compound, space group, theory, permittivity at 633 nm (ε1), permittivity at 633 nm (ε2)
Nb₃CuC, Cmcm, r2SCAN, 0.62, 26
ordered SrSn₀.₂₅Si₀.₇₅, Pmm2, r2SCAN, 14, 8.0
LaPdZn₃, Cmcm, r2SCAN, -11, 20
Ti₄Mn₃Ir, Pmmm, r2SCAN, 5.0, 24
ScHfFeCu, P4mm, r2SCAN, 0.74, 13
Mg₃Co₃Si₈, F4̄3m, r2SCAN, 9.2, 22
PrCuCd, P6̄2m, r2SCAN, -1.6, 20
CaLa₄Zn₅, P4/mmm, r2SCAN, -5.8, 20
Pd₂RhSe₄, P1̄, r2SCAN, -0.19, 21
ordered HfAs₀.₅P₀.₅, R3m, r2SCAN, 7.7, 20
Ca₆In₂N, Fm3̄m, r2SCAN, 3.6, 16
SrAu₂Sn₃, C2/m, r2SCAN, -2.8, 20
BaAgAl₂, Cmcm, r2SCAN, 0.38, 17
Ba₂Pd₂Zn₁₅, R3̄m, r2SCAN, -12, 21
Zr₅Ge₃N, P6₃/mcm, r2SCAN, 9.8, 19
Ti₃SiCN, P3̄m1, r2SCAN, -3.5, 19
MnNi₅Te, P4/mmm, r2SCAN, -11, 23
Sc₂Pt₂InAl₃, Cm, r2SCAN, -2.1, 19
CaY₅In₆, Immm, r2SCAN, -0.92, 26
CaYMgAl, F4̄3m, r2SCAN, -3.1, 21
Zr2Pd2Ag2InAl, P-4m2, r2SCAN, 1.9, 13
Dy3Cu4Sn4, Immm, r2SCAN, 5.2, 17
SrCaRhCu, Amm2, r2SCAN, -2.4, 13
Pt₅AuZn₂, Pbam, r2SCAN, -3.0, 33